First-principles data

## rhombohedral MgSb2TiS6 (R3)
r2SCAN meta-GGA results
remark: doubtful: it includes the strain energy of another functional's geometry
formation energy: -0.89 eV per atom

## hexagonal BiTeCl (P63mc)
PBE+D3(BJ) results
wavenumber of the lowest-lying optical phonon at the Brillouin zone centre (negative if imaginary): 21.36 1/cm

## monoclinic Si2CO6 (C2)
PBE+D3 results
remark: doubtful: it includes the strain energy of another functional's geometry
formation energy: -2.16 eV per atom

## orthorhombic ordered Si0.5Ge0.5O2 (Cmmm)
GGA-PBEsol results
mean atomic volume: 8.6 A^3/atom